DFT results

compound  case  method  remark  result
pristine copper (111) surface  one impact of a neutral 25 eV Cl atom, perpendicular impact on a slab at 0 K, lateral offsets of 0.71 and 1.90 Å from two uppermost Cu atoms, depth positive below the highest host atom and negative above  r²SCAN molecular dynamics  one trajectory, not a mean  instantaneous projectile kinetic energy (t = 0.7 fs) 26.75 eV; instantaneous projectile kinetic energy (t = 5.9 fs) 27.69 eV; instantaneous projectile kinetic energy (t = 11 fs) 28.10 eV; instantaneous projectile kinetic energy (t = 16.3 fs) 20.76 eV; instantaneous projectile kinetic energy (t = 19.1 fs) 11.06 eV; instantaneous projectile kinetic energy (t = 25.6 fs) 8.36 eV
clean Si(100)-p(2×2) with buckled dimers  one impact of a neutral 5 eV H atom, incident along the normal, on a line that passes 1.79 Å from Si at the top and 0.84 Å from Si 1.4 Å below the top, slab at 0 K, at the moment of the greatest force on the projectile  r²SCAN molecular dynamics  the total energy wasn't well conserved; one trajectory, not a mean  kinetic energy of the projectile 0.24 eV
bare Pt(111)  one impact of a neutral 6.8 eV Xe atom, incident at 30° from the normal, on a line that passes 0.97 Å from Pt at the top and 1.60 Å from Pt at the top, slab at 0 K, depths below the host's highest atom, negative above it  r²SCAN molecular dynamics  one trajectory, not a mean  instantaneous projectile kinetic energy (t = 1.3 fs) 6.87 eV; instantaneous projectile kinetic energy (t = 24 fs) 6.92 eV; instantaneous projectile kinetic energy (t = 44.4 fs) 6.86 eV; instantaneous projectile kinetic energy (t = 65.1 fs) 6.31 eV; instantaneous projectile kinetic energy (t = 88.9 fs) 2.38 eV; instantaneous projectile kinetic energy (t = 94 fs) 1.77 eV
graphite(0001)  one impact of a neutral 56 eV Ar atom, incident along the normal, aimed at a point 0.1 Å from the middle of the widest gap between the top atoms, on a line that passes 1.32 Å from C at the top and 1.36 Å from C at the top, slab at 0 K, depths below the host's highest atom, negative above it  r²SCAN molecular dynamics  the total energy wasn't well conserved; one trajectory, not a mean  instantaneous projectile kinetic energy (t = 0.8 fs) 56.01 eV; instantaneous projectile kinetic energy (t = 4.7 fs) 55.53 eV; instantaneous projectile kinetic energy (t = 8.7 fs) 52.06 eV; instantaneous projectile kinetic energy (t = 13 fs) 38.51 eV; instantaneous projectile kinetic energy (t = 15 fs) 29.67 eV; instantaneous projectile kinetic energy (t = 20 fs) 12.55 eV
bare W(100)  one impact of a neutral 15 eV He atom, incident along the normal, on a line that passes 1.29 Å from W at the top and 1.64 Å from W at the top, slab at 0 K, depths below the host's highest atom, negative above it  r²SCAN molecular dynamics  one trajectory, not a mean  instantaneous projectile kinetic energy (t = 17.3 fs) 4.53 eV; instantaneous projectile kinetic energy (t = 23.1 fs) 3.16 eV; instantaneous projectile kinetic energy (t = 32.9 fs) 1.30 eV; instantaneous projectile kinetic energy (t = 42 fs) 8.11 eV; instantaneous projectile kinetic energy (t = 51 fs) 11.16 eV; instantaneous projectile kinetic energy (t = 59.3 fs) 11.52 eV
rearranged form of amorphous SiO2 with F  one impact of a neutral 5 eV H atom, incident at 90° to the surface plane, undeflected path 0.56 Å from F and 0.92 Å from Si, respectively 1.4 and 2.3 Å beneath the highest host atom, depth positive below that atom, target temperature 0 K  r²SCAN molecular dynamics  one trajectory, not a mean; a learned potential made the glass  instantaneous projectile kinetic energy (t = 0.3 fs) 5.02 eV; instantaneous projectile kinetic energy (t = 2.3 fs) 4.96 eV; instantaneous projectile kinetic energy (t = 4.4 fs) 4.53 eV; instantaneous projectile kinetic energy (t = 6.7 fs) 2.64 eV; instantaneous projectile kinetic energy (t = 8.6 fs) 1.13 eV; instantaneous projectile kinetic energy (t = 10.3 fs) 1.96 eV
bare monoclinic HfO2(-111)  one impact of a neutral 75 eV Ar atom, incident along the normal, aimed at a point 0.1 Å from the highest Hf atom, on a line that passes 1.69 Å from O at the top and 0.10 Å from Hf 0.9 Å below the top, slab at 0 K, depths below the host's highest atom, negative above it  r²SCAN molecular dynamics  the pseudopotentials make the closest collision's repulsion too high; one trajectory, not a mean  instantaneous projectile kinetic energy (t = 0.7 fs) 75.02 eV; instantaneous projectile kinetic energy (t = 4.1 fs) 75.04 eV; instantaneous projectile kinetic energy (t = 7.5 fs) 74.94 eV; instantaneous projectile kinetic energy (t = 10.9 fs) 73.98 eV; instantaneous projectile kinetic energy (t = 14.4 fs) 65.93 eV; instantaneous projectile kinetic energy (t = 19.3 fs) 2.62 eV
pristine molybdenum (110) surface  one impact of a neutral 25 eV H atom, incidence: normal, aim offset: 0.1 Å from the highest Mo, impact parameters: 0.10 Å (Mo, top) and 1.47 Å (Mo, 2.1 Å below top), slab: 0 K, depth origin: highest host atom (negative = above)  r²SCAN molecular dynamics  one trajectory, not a mean; leaves out the loss to the electrons, which may be larger  instantaneous projectile kinetic energy (t = 5.2 fs) 26.31 eV; instantaneous projectile kinetic energy (t = 6.1 fs) 25.30 eV
restructured a-Si3N4 with NH2 and NH  one impact of a neutral 25 eV Ar atom, incident along the normal, on a line that passes 1.32 Å from N 3.1 Å below the top and 1.86 Å from N 2.8 Å below the top, slab at 0 K, depths below the host's highest atom, negative above it  r²SCAN molecular dynamics  one trajectory, not a mean; a learned potential made the glass  instantaneous projectile kinetic energy (t = 1.2 fs) 25.03 eV; instantaneous projectile kinetic energy (t = 7.1 fs) 25.03 eV; instantaneous projectile kinetic energy (t = 13 fs) 24.91 eV; instantaneous projectile kinetic energy (t = 19 fs) 23.97 eV; instantaneous projectile kinetic energy (t = 25.2 fs) 19.78 eV; instantaneous projectile kinetic energy (t = 33.8 fs) 7.11 eV